{"formula": "ordered Zr0.5Hf0.5Ir3", "sg": "No. 123", "xc": "MN15-L", "density of states within about 0.2 eV of the Fermi energy [states/eV per atom]": 0.630}
{"formula": "ordered Zr0.5Ti0.5S2", "sg": "No. 74", "xc": "vdW-DF2", "mean atomic volume [Å³/atom]": 23}
{"formula": "B5Bi2As2Sb", "sg": "R3m", "case": "+2% biaxial strain in the (0001) plane, other dimensions held", "xc": "HSE", "calculated energy gap [eV]": 0.8}
{"formula": "Mg4Rh3Ni", "sg": "R-3m", "xc": "revTPSS", "mean atomic volume [Å³/atom]": 14}
{"formula": "GeMgO8P2", "sg": "No. 12", "case": "-2% uniaxial strain along [001]", "xc": "B3PW91", "calculated min. direct gap [eV]": 5.828}
{"formula": "GePSr", "sg": "No. 129", "xc": "HSE", "remark": "without LO-TO splitting", "top zone-centre optical mode [cm⁻¹]": 415}
{"formula": "PbSi2SnTe6", "sg": "No. 149", "xc": "LDA", "density of states within about 0.4 eV of the Fermi energy [states/eV per atom]": 0.372, "maximum zone-centre phonon frequency ω_max of the modelled cell [cm⁻¹]": 470.2}
{"formula": "Au2Hf3Nb3", "sg": "No. 155", "xc": "r²SCAN", "density of states within about 0.4 eV of the Fermi energy [states/eV per atom]": 0.644, "maximum zone-centre phonon frequency ω_max of the modelled cell [cm⁻¹]": 271.4, "alloy formation enthalpy from the Pm-3n parent compounds Nb3Au and Hf3Au [meV/atom]": -55.29}
{"formula": "Pd5Se2Sn", "sg": "No. 139", "case": "-1.5% biaxial strain in the (001) plane", "xc": "r2SCAN+D3(BJ)", "density of states within about 0.2 eV of the Fermi energy [states/eV per atom]": 0.347, "strain energy [meV/atom]": 3.491, "average in-plane stress (tensile positive) [GPa]": -2.342}
{"formula": "B2 MnZn", "sg": "No. 221", "xc": "r²SCAN", "magnetization M [Bohr magnetons per atom]": 1.9}
{"formula": "MgAg2SnSe4", "sg": "P-42m", "case": "+3% uniaxial strain along [001]", "xc": "GGA-PBEsol", "mean atomic volume [Å³/atom]": 27}
{"formula": "Al3HfIr3Mg3Zr2", "sg": "No. 44", "xc": "GGA-PBEsol", "polycrystalline shear wave velocity [km s⁻¹]": 2.653, "Debye temperature from elastic constants [K]": 348.6}